Simulation summary

At the r2SCAN+rVV10 with HSE06 band edges level, I4/m CsAgO(110) on P21/m V2O5(001) shows a valence offset (film less substrate) of 1.76 eV and a conduction offset (film less substrate) of 1.66 eV.
At the r2SCAN+rVV10 with HSE06 band edges level, the KHoS2 (10-14)/zinc selenide (110) interface (remark: 4f levels left out) shows a valence offset (film less substrate) of -0.363 eV and a conduction offset (film less substrate) of 0.476 eV.
At the r2SCAN+rVV10 with HSE06 band edges level, the magnesium germanide (111)/tetragonal barium titanate (210) interface shows a valence offset (film less substrate) of 3.26 eV and a conduction offset (film less substrate) of 0.394 eV.
According to r2SCAN+rVV10 with HSE06 band edges, the magnesium titanate (01-12)/magnesium aluminate (111) interface has a valence offset (film less substrate) of -0.226 eV and a conduction offset (film less substrate) of -2.23 eV.
At the r2SCAN+rVV10 with HSE06 band edges level, Pnma GdScO3(100) on Ibam SiS2(110), fit 2 (remark: 4f levels left out) shows a valence offset (film less substrate) of 0.429 eV and a conduction offset (film less substrate) of 2.84 eV.
According to r2SCAN+rVV10 with HSE06 band edges, the zirconium germanate (001)/hafnium trisulfide (001) interface has a valence offset (film less substrate) of -2.10 eV and a conduction offset (film less substrate) of 1.78 eV.
At the r2SCAN+rVV10 with HSE06 band edges level, Pnma Sb2S3(100) on I4/mmm Tb2O2Te(101) (remark: 4f levels left out) shows a valence offset (film less substrate) of -1.46 eV and a conduction offset (film less substrate) of -1.43 eV.
At the r2SCAN+rVV10 with HSE06 band edges level, the praseodymium oxyiodide (001)/SrCuAs (10-10) interface (remark: 4f levels left out) shows a valence offset (film less substrate) of -3.73 eV and a conduction offset (film less substrate) of 0.0671 eV.
According to r2SCAN+rVV10 with HSE06 band edges, the copper niobium selenide (100)/germanium (100) interface has a valence offset (film less substrate) of -0.967 eV and a conduction offset (film less substrate) of 0.511 eV.
According to r2SCAN+rVV10 with HSE06 band edges, the rhombohedral lanthanum aluminate (0001)/disilicon dinitride oxide (100) interface, coincidence cell 3 has a valence offset (film less substrate) of -0.264 eV and a conduction offset (film less substrate) of -1.67 eV.
According to r2SCAN+rVV10 with HSE06 band edges, the calcium oxide (100)/barium oxide (100) interface has a valence offset (film less substrate) of -1.13 eV and a conduction offset (film less substrate) of 0.954 eV.
According to r2SCAN+rVV10 with HSE06 band edges, the barium triselenide (100)/boron (10-11) interface, coincidence cell 2 has a valence offset (film less substrate) of -0.539 eV and a conduction offset (film less substrate) of -0.734 eV.
According to r2SCAN+rVV10 with HSE06 band edges, the indium antimonide (110)/RbHoSe2 (10-14) interface (remark: 4f levels left out) has a valence offset (film less substrate) of 1.13 eV and a conduction offset (film less substrate) of -1.34 eV.
According to r2SCAN+rVV10 with HSE06 band edges, the lithium oxide (111)/cobalt aluminate (111) interface has a valence offset (film less substrate) of -0.520 eV and a conduction offset (film less substrate) of 1.06 eV.
According to r2SCAN+rVV10 with HSE06 band edges, Pnma SrCaGe(001) on P63mc CdSe(10-10) has a valence offset (film less substrate) of 1.62 eV and a conduction offset (film less substrate) of 1.02 eV.
At the r2SCAN+rVV10 with HSE06 band edges level, the praseodymium oxychloride (001)/tetracalcium trialuminate (100) interface (remark: 4f levels left out) shows a valence offset (film less substrate) of -0.801 eV and a conduction offset (film less substrate) of -0.505 eV.